DFT results

Calculations on the CaMnSi (100) surface [P4/nmm, no. 129] (t_film = 9.7 Å) with r²SCAN+rVV10 (remark: doubtful) yield a work function of 3.4 eV. Calculations on the GeSi3W2 (010) surface [Amm2, no. 38] (t_film = 9.1 Å) with AM05 yield a work function of 4.4 eV.